Computed values

Q: What does r2SCAN+SOC give for a neutral Y vacancy (next to 4 Zn) in Y4AgZn [P4/mmm] (24-atom cell, from the pure elements) (remark: doubtful: it includes the strain energy of another functional's geometry)?
A: The formation energy is 2.0 eV.

Q: What does r2SCAN+SOC give for PuOF(100) surface [P4/nmm] (thickness t = 7.8 Å) (remark: doubtful: the gap is so narrow that the bands may be crossed or inverted)?
A: The theoretical band gap is 0.1 eV.

Task: estimate the WC result for a neutral missing Al atom (VAl) (next to 2 As and 2 P) in Al₄PAs₂Sb [Amm2] (relative to the pure elements, supercell of 32 atoms) (remark: doubtful: it includes the strain energy of another functional's geometry).
Answer: formation energy 4.0 eV

Task: estimate the PBEsol result for a neutral missing Sn atom (VSn) (6-fold site) in a sheet of Sn₂S₃ (supercell of 30 atoms).
Answer: theoretical largest gap near EF 0.934 eV and theoretical energy gap between occupied and unoccupied states 0.934 eV